DFT results

formula  case  functional  remark  result
an O vacancy near the interface of SiO2 on Si(001)  5.9 Å into the amorphous SiO2 from interface 1, total charge 0, reaction: Si-Si + HF → Si-F + H-Si  HISS + transition-state theory with a kT/h prefactor  one path at one site in one model; not checked against measurements  log10 of the zero-point-corrected forward rate per second (at 125 °C) 3.7; log10 of the zero-point-corrected forward rate per second (at 400 °C) 7.7; log10 of the zero-point-corrected reverse rate per second (at 125 °C) -22.9; log10 of the zero-point-corrected reverse rate per second (at 400 °C) -8.1
SiO2 on Si0.75Ge0.25(001) pseudomorphic to Si  Si dangling bond (backed by two Si and one Ge, a centre of the Pb family) near the interface, 0.9 Å into the Si0.75Ge0.25 from interface 1, total charge 0, reaction: Si-H → H in one of that atom's back bonds  HISS + transition-state theory with a kT/h prefactor  one path at one site in one model; the same calculation in HSE06 missed its lab check  log10 of the zero-point-corrected forward rate per second (at 125 °C) -11.8; log10 of the zero-point-corrected forward rate per second (at 400 °C) -1.5
regular gallium-oxygen bond near the interface of amorphous Al2O3 on amorphous InGa3Zn2O8  1.3 Å into the amorphous Al2O3 from interface 1, total charge 0, reaction: among the atoms of Ga-O + H2, a step that breaks H-H and forms O-H and Al-H  r2SCAN+rVV10 + transition-state theory with a kT/h prefactor  one path at one site in one model; a more direct path may be much lower; a higher saddle may be missing; not checked against measurements  log10 of the zero-point-corrected forward rate per second (at 125 °C) -6.1; log10 of the zero-point-corrected forward rate per second (at 400 °C) 1.9; log10 of the zero-point-corrected reverse rate per second (at 125 °C) 5.9; log10 of the zero-point-corrected reverse rate per second (at 400 °C) 9.0
an O vacancy near the interface of amorphous HfO2 on amorphous In2O3  0.0 Å into the amorphous HfO2 from interface 1, total charge +2, reaction: H in the O vacancy + H on a nearby anion → the vacancy + H2  HISS + transition-state theory with a kT/h prefactor  one path at one site in one model; the start differs between HSE06 and r2SCAN; not checked against measurements  log10 of the zero-point-corrected forward rate per second (at 125 °C) -1.7; log10 of the zero-point-corrected forward rate per second (at 400 °C) 4.5
an O vacancy near the interface of amorphous HfO2 on amorphous In3GaZn2O8  6.3 Å into the amorphous In3GaZn2O8 from interface 2, total charge +2, reaction: H in the O vacancy + H on a nearby anion → the vacancy + H2  r2SCAN + transition-state theory with a kT/h prefactor  one path at one site in one model; not checked against measurements  log10 of the zero-point-corrected forward rate per second (at 125 °C) -3.7; log10 of the zero-point-corrected forward rate per second (at 400 °C) 3.3
a Ga dangling bond (backed by two As and one O) near the interface of Al2O3 on cation-terminated In0.5Ga0.5As(001)  0.5 Å into the In0.5Ga0.5As from interface 1, the upper cation-terminated (001) face of In0.5Ga0.5As against Al2O3, total charge +1, reaction: Ga-H + H on an anion → bare Ga + H2  r2SCAN + transition-state theory with a kT/h prefactor  one path at one site in one model; not checked against measurements  log10 of the zero-point-corrected forward rate per second (at 125 °C) 5.9; log10 of the zero-point-corrected forward rate per second (at 400 °C) 9.0; log10 of the zero-point-corrected reverse rate per second (at 125 °C) 9.4; log10 of the zero-point-corrected reverse rate per second (at 400 °C) 11.1
normal Si-O bond near the amorphous SiO2/amorphous InGaZnO4 interface (model 2)  0.8 Å into the amorphous SiO2 from interface 2, total charge 0, reaction: Si-O + H2 → Si-H + H-O  r2SCAN+rVV10 + transition-state theory with a kT/h prefactor  one path at one site in one model; more than one step, with one saddle converged; not checked against measurements  log10 of the zero-point-corrected forward rate per second (at 125 °C) -10.7; log10 of the zero-point-corrected forward rate per second (at 400 °C) -0.8; log10 of the zero-point-corrected reverse rate per second (at 125 °C) 9.8; log10 of the zero-point-corrected reverse rate per second (at 400 °C) 11.3
undercoordinated C atom substituting for Si in the topmost layer and bonded only to three C near the boundary between SiO2 and the polar faces of 4H-SiC (model 4)  0.9 Å into the 4H-SiC from interface 1, the Si face, (0001), of 4H-SiC against SiO2, total charge 0, reaction: C-H + H2O → C-OH + H2  r2SCAN+rVV10 + transition-state theory with a kT/h prefactor  one path at one site in one model; not checked against measurements  log10 of the zero-point-corrected forward rate per second (at 125 °C) -43.5; log10 of the zero-point-corrected forward rate per second (at 400 °C) -20.2
near-interface N dangling bond back-bonded to two Si for Si3N4 on polar Al0.25Ga0.75N faces  3.3 Å into the amorphous Si3N4 from interface 1, the metal face, (0001), of Al0.25Ga0.75N against Si3N4, total charge 0, reaction: N-H + H′2 → N-H′ + HH′  RPBE + transition-state theory with a kT/h prefactor  one path at one site in one model; not checked against measurements  log10 of the zero-point-corrected forward rate per second (at 125 °C) -7.6; log10 of the zero-point-corrected forward rate per second (at 400 °C) 1.0; log10 of the zero-point-corrected reverse rate per second (at 125 °C) -7.5; log10 of the zero-point-corrected reverse rate per second (at 400 °C) 1.1
regular zinc-oxygen bond near the interface of amorphous Al2O3 on amorphous InGaZn4O7  0.2 Å into the amorphous Al2O3 from interface 1, total charge 0, reaction: Zn-O + H2O → Zn-OH + H-O  HISS + transition-state theory with a kT/h prefactor  one path at one site in one model; not checked against measurements  log10 of the zero-point-corrected forward rate per second (at 125 °C) -4.5; log10 of the zero-point-corrected forward rate per second (at 400 °C) 2.8; log10 of the zero-point-corrected reverse rate per second (at 125 °C) -2.5; log10 of the zero-point-corrected reverse rate per second (at 400 °C) 4.0
an O dangling bond (backed by one Ge) near the interface of GeO2 on Ge(001)  5.0 Å into the amorphous GeO2 from interface 2, total charge 0, reaction: O-H + H′2 → O-H′ + HH′  HSE06 + transition-state theory with a kT/h prefactor  one path at one site in one model; not checked against measurements  log10 of the zero-point-corrected forward rate per second (at 125 °C) -23.0; log10 of the zero-point-corrected forward rate per second (at 400 °C) -8.1; log10 of the zero-point-corrected reverse rate per second (at 125 °C) -23.0; log10 of the zero-point-corrected reverse rate per second (at 400 °C) -8.1
oxygen vacancy (V_O) close to the interface between amorphous Al2O3 and amorphous In3GaZn2O8  0.4 Å into the amorphous In3GaZn2O8 from interface 1, total charge +1, reaction: H in the O vacancy → the vacancy + H on a nearby anion  r2SCAN + transition-state theory with a kT/h prefactor  one path at one site in one model; not checked against measurements  log10 of the zero-point-corrected forward rate per second (at 125 °C) -8.3; log10 of the zero-point-corrected forward rate per second (at 400 °C) 0.6; log10 of the zero-point-corrected reverse rate per second (at 125 °C) -3.9; log10 of the zero-point-corrected reverse rate per second (at 400 °C) 3.2
a Si dangling bond (backed by two Si and one O) near the interface of HfO2/SiO2 on Si(001)  0.5 Å into the Si from interface 4, the lower (001) face of Si against SiO2, total charge 0, reaction: Si• + H2 → Si-H + H  HSE06 + transition-state theory with a kT/h prefactor  one path at one site in one model; the released atom ends up bonded, not free; this method missed its lab check  log10 of the zero-point-corrected forward rate per second (at 125 °C) 1.9; log10 of the zero-point-corrected forward rate per second (at 400 °C) 6.6
near-interface trivalent silicon (two Si back bonds, one O back bond), Al2O3 on Si(001)  0.6 Å into the Si from interface 1, the upper (001) face of Si against Al2O3, total charge 0, reaction: Si-H → H in one of that atom's back bonds  HISS + transition-state theory with a kT/h prefactor  one path at one site in one model; the same calculation in HSE06 missed its lab check  log10 of the zero-point-corrected forward rate per second (at 125 °C) -15.3; log10 of the zero-point-corrected forward rate per second (at 400 °C) -3.6
an N dangling bond (backed by two Si) near the interface of Si3N4 on the polar faces of GaN  1.8 Å into the amorphous Si3N4 from interface 2, the N face, (000-1), of GaN against Si3N4, total charge 0, reaction: N-H → bare N + H on a nearby anion  HISS + transition-state theory with a kT/h prefactor  one path at one site in one model; not checked against measurements  log10 of the zero-point-corrected forward rate per second (at 125 °C) -4.2; log10 of the zero-point-corrected forward rate per second (at 400 °C) 3.0; log10 of the zero-point-corrected reverse rate per second (at 125 °C) -2.7; log10 of the zero-point-corrected reverse rate per second (at 400 °C) 3.9
Si dangling bond back-bonded to two N and one O near the Si2N2O/Si(001) interface  3.5 Å into the amorphous Si2N2O from interface 1, total charge 0, reaction: Si-H + H2O → Si-OH + H2  r2SCAN + transition-state theory with a kT/h prefactor  one path at one site in one model; not checked against measurements  log10 of the zero-point-corrected forward rate per second (at 125 °C) -5.7; log10 of the zero-point-corrected forward rate per second (at 400 °C) 2.1; log10 of the zero-point-corrected reverse rate per second (at 125 °C) -8.9; log10 of the zero-point-corrected reverse rate per second (at 400 °C) 0.3